compound; space group; system; method; remark; result
wurtzite GaN; -; Li-Sn pair (Li_Ga–Sn_Ga), charge -1, Cs symmetry, local vibrational mode: the 7th highest of 9, in a phonon gap; r2SCAN meta-GGA; -; "KE(defect Li)/KE(mode) 0.31; mode kinetic energy fraction on N at 2.04 Å from the defect's Li 0.15; kinetic energy distribution (KED) fraction for the more strongly contributing of 2 N atoms located 2.00 Å from the defect Li 0.11; fraction of the mode's kinetic energy on an N atom 2.00 Å from the defect's Li (smaller fraction of 2 such atoms) 0.09; mode kinetic energy fraction on N at 2.03 Å from the defect's Li 0.03; angle between the c axis and the displacement of the defect Li atom 69 °"
transition state of the gas-phase ligand exchange Pt(CH3)2(cod) + TiCl4 → Pt(CH3)(cod)Cl + Ti(CH3)Cl3; -; "singlet path; cod: 1,5-cyclooctadiene"; ωB97X-D3(BJ); -; "r_Pt–C (breaking bond) 2.44 Å; order of the breaking platinum-carbon bond from Mayer analysis 0.27; r_Ti–Cl (breaking bond) 2.37 Å; order of the breaking titanium-chlorine bond from Mayer analysis 0.76; d(Pt–Cl) of the forming bond 2.47 Å; Mayer bond order of the forming Pt-Cl bond 0.38"
Re; P63/mmc; Fe on Re's site; r2SCAN meta-GGA; -; "QTAIM atomic charge q(Fe) 0.24 e; Fe site moment, m(Fe) 2.27 μB; relaxation volume ΔV_rel -2.9 Å³; shortest iron-rhenium distance 2.71 Å"
surface reaction SiHCl3* → SiHCl2* + Cl* over Si-terminated NiSi2(111) with a preadsorbed Cl density of 8.7 per nm²; -; in-plane cell area 1.15 nm²; r²SCAN+rVV10//rev-vdW-DF2; "the same calculation in rev-vdW-DF2 missed its lab check on clean surfaces' barriers; the surface itself rearranges; the layer rearranges into a higher form than its reference, and a lower one may exist; an adsorbed state may be short-lived; the barrier may be too high, as the path starts above the reactants' lowest state"; reverse barrier height, Eb,rev, from products at infinite separation on the surface 1.10 eV
ZrHfO4; No. 2; Be dopant on a Zr site, ordered alloy; HSE06 hybrid DFT; the host's gap may be too narrow; "(+2/+1) charge transition level above the VBM 0.95 eV; (+2/+1) charge transition level below the CBM 4.50 eV"
alpha-quartz SiO2; No. 154; Ga-Cu pair (Ga_Si–Cu_i), charge +1, spin 1/2, about C1 symmetry, nucleus: Cu with 4 O at 1.85 to 2.37 Å, part of the defect and with the most spin; DD-PBE0 on HSE06 geometries; "transition-metal guests' couplings missed their lab check; the orbital term is left out, and may be large"; ⁶³Cu anisotropic hyperfine constant b (A∥ = a + 2b) -293 MHz
GaF3(01-12) at its fivefold site; -; reaction Ga* + 3 F* + H2(g) → Ga vacancy + GaHF2(g) + HF(g) at a top Ga atom (originally bonded to 5 F), 2.01 nm² cell; RPBE//r²SCAN+rVV10; r2SCAN+rVV10 missed its lab check on which materials etch; overall energy of reaction per atom etched 2.50 eV
a-InGaZnO (In:Ga:Zn = 3:2:1); -; "O atom (neighbours Ga at 1.82 Å (which has 4 O), Ga at 1.88 Å (5 O), In at 2.10 Å (6 O); 3.42 Å from the defect) at an O vacancy holding two H (charge 0; as two H on metals; the missing O was bonded to 3 In and 1 Ga; nearest metals In at 2.1 Å, Ga at 2.2 Å, In at 2.4 Å, In at 2.4 Å and Ga at 3.7 Å)"; LAK on r²SCAN geometries; "such values missed their lab check; a learned potential made the glass; the sign means little, as η is near 1"; "¹⁷O NMR quadrupolar coupling parameter C_Q 3.43 MHz; ηQ 0.96"